Crystal & System & Functional & Remark & Result \\
\hline
van der Waals stack of 5 WSe2 sheets in the order AbA, CaC, AcA, CbC, BcB & sites lettered from the bottom, anions in capitals & rev-vdW-DF2 & not checked against measurements; sensitive to the choice of valence shells & interlayer binding energy per van der Waals gap 22.79 meV/Å² \\
SnSSe-on-SnSe2 bilayer, with the SnSSe layer ordered S-Sn-Se upward, going from AbC AbC to AbC BcA stacking by sliding & sites lettered from the bottom, anions in capitals, strained to a common lattice & r²SCAN+rVV10 & not checked against measurements & interlayer binding energy per unit area in AbC AbC stacking 16.05 meV/Å²; interlayer slip barrier from AbC AbC stacking 25.89 meV per unit cell; areal energy barrier to sliding, leaving the AbC AbC stacking configuration 2.099 meV/Å²; interlayer slip barrier from AbC BcA stacking 9.41 meV per unit cell; peak sliding shear stress from the AbC AbC stacking configuration 420 MPa \\
untwisted (0°) bilayer GaSe under in-plane interlayer translation from AbbA BccB to AbbA CaaC & at +4% biaxial strain, sites lettered from the bottom, anions in capitals & rev-vdW-DF2 & not checked against measurements; sensitive to the choice of valence shells & interlayer binding energy per unit area 15.53 meV/Å²; sliding activation barrier Ea 18.45 meV per unit cell; interlayer slip barrier per unit interface area 1.377 meV/Å²; maximum interlayer shear stress 307 MPa \\
4-layer stack of BN in Ab Bc Cb Ba stacking & sites lettered from the bottom, anions in capitals & rev-vdW-DF2 & not checked against measurements; this method probably binds layers somewhat too strongly & interlayer binding energy per van der Waals gap 21.08 meV/Å² \\
monolayer PtSe2 on a polar monolayer of CuBiP2S6 & √3×√3 on 1×1 cells, rotated by 30°, the polar layer strained to fit, the polar layer's dipole towards PtSe2, which lies on its side with the Cu & r²SCAN+rVV10 & not checked against measurements & interlayer binding energy per unit area 17.86 meV/Å²; interlayer distance between facing atomic planes 3.050 Å; change in electrostatic potential from the vacuum below to the vacuum above 0.261 V; electron transfer to PtSe2 from the polar layer 2.51 ×10¹² cm⁻² \\